Computed values

* In-Ga-Zn oxide (amorphous, 3:2:1 metal atomic ratio), O atom (bonded to 3 In and 1 Ga; 3.40 Å from the defect) at interstitial H (charge -1; as a hydroxyl; nearest metals Ga at 2.5 Å, Ga at 2.6 Å, Ga at 2.6 Å, In at 2.8 Å and In at 2.8 Å): DFT-r2SCAN (remark: such values missed their lab check; a learned potential made the glass; it may ionize in a larger cell; metals trap two of the electrons, and in HSE06 such forms are almost never as stable as charge +1; includes a lasting rearrangement of the glass; the sign means little, as η is near 1) ¹⁷O C_Q 2.13 MHz, η_Q 0.95
* gaseous SbCl4, name: antimony tetrachloride: G0W0@ωB97X-D3(BJ)//ωB97X-D3(BJ) (remark: not checked against measurements) BE of occupied level 13 (levels counted from the highest, degeneracies grouped) 26.6 eV
* bare amorphous InGaZnO4, C atom (bonded to H and 2 C, and to Zn of the surface; one of 2 alike) of adsorbed InCp (with a ligand detached from its metal), coverage 0.86 per nm²: HSE06 ΔSCF on r2SCAN+rVV10 geometries (remark: its lab check passed, but had no case like this; one small patch, and a learned potential made the glass; partly dissociated, with a bond stretched by over 18%) C 1s BE (vs. E_vac of the adsorbate-free surface, one-point calibration to experiment) 290.00 eV
* YAl3N4 (space group Cm), Ba on Al's site, an ordered alloy, on the 2a site with 4 N neighbours at a mean 1.96 Å, in the growth that favours it most, with chemical potentials relative to the elements of -0.48 eV for Ba and -2.23 eV for Al: r2SCAN with HSE06 band edges (remark: the host itself is unstable; the chemical potentials are unsure; not converged with the cell's size; not checked against measurements) ΔE_f(q = -1) with the Fermi energy at the VBM 3.02 eV, midgap formation energy 1.17 eV
* wurtzite AlN (space group P63mc), O on N's site next to Ti on Al's site, charge 0, spin 1, about Cs symmetry, nucleus: Al with 4 N at 1.85 to 1.92 Å, 2.98 Å from the atom with the most spin, mean of 2 alike: DD-PBE0 on HSE06 geometries (remark: the isotropic part lacks core polarization) isotropic ²⁷Al HFCC 6.78 MHz, ²⁷Al dipolar hyperfine coupling b (A_∥ = a_iso + 2b) 0.44 MHz
* Pt(111) with adsorbed Zn(C2H5)F: rev-vdW-DF2 change in zero-point energy upon adsorption -0.02 eV, net atoms-in-molecules (AIM) charge of the adsorbate 0.01 e, work function change upon adsorption at one adsorbate per 1.29 nm² -0.27 eV, highest unscaled harmonic adsorbate frequency ω_max 3006 cm^-1
* oxygen interstitial defect in amorphous In-Ga-Zn oxide of metal composition In:Ga:Zn = 2:3:1, where, in charge state 0, a peroxide bond joins an O bound to Ga (2.09 Å) and In (2.26, 2.42 Å) with an O bound to In (2.18, 2.28 Å), E_F at the conduction band bottom, referenced to half the energy of O2: HISS (remark: a learned potential made the glass; not checked against measurements, and a related check on crystals missed; a single hole may be bound too weakly; one site in one model; includes a lasting rearrangement of the glass; a lower form of another sort isn't counted) formation energy in charge state -1 -0.46 eV
* oxygen vacancy near the a-Al2O3/a-InGa3Zn2O8 interface, 0.7 Å into the a-Al2O3 from interface 1: TASK (remark: one site in one model; one charge is only metastable; includes a wider rearrangement of the stack; an unsure charge correction; a lower structure may be missing; the same calculation in HSE06 missed its lab check) Fermi level above the amorphous InGa3Zn2O8 VBM at which charge states +2 and +1 have equal formation energy 3.63 eV, Fermi level above the amorphous InGa3Zn2O8 VBM at which charge states +2 and 0 have equal formation energy 3.34 eV
* gas-phase dissociative electron attachment e⁻ + Se(NH2)(NHtBu) → Se(NHtBu) + NH2⁻: CCSD(T)//ωB97X-D3(BJ) (remark: not checked against measurements) thermochemical threshold at 0 K 1.52 eV
* interstitial H near the interface of HfO2/SiO2 on Si0.75Ge0.25(001) strained to Si, 1.3 Å into the amorphous SiO2 from interface 1, the upper (001) face of Si0.75Ge0.25 against SiO2, bonded to 1 Si at charge +1, bonded to 1 Si at charge -1: TASK (remark: one site in one model; one charge is only metastable; its rebonding leaves an atom further out short of a bond; the same calculation in HSE06 missed its lab check) E_t − E_v (0/-1), Si0.75Ge0.25 -0.31 eV
* HCHO(a) → CH2(a) + O(a) on the Ru(0001) surface with a preadsorbed fluorine density of 11.8 atoms/nm², 1.02 nm² of surface per periodic cell: optB88-vdW//rev-vdW-DF2 (remark: the same calculation in rev-vdW-DF2 missed its lab check on clean surfaces' barriers; the barrier may be far too high, as the path may not begin at the reactant's lowest pose) activation barrier relative to the adsorbed reactant 2.19 eV, E_TS − E(separately adsorbed products) 1.37 eV, E_TS − E(gas-phase reactant) 0.95 eV, E_TS(covered) − E_TS(clean), both relative to the gas phase 1.49 eV
* isolated H adatom on Os(0001): RPBE (remark: not checked against measurements) adsorption energy relative to the free atom (negative = bound) -2.695 eV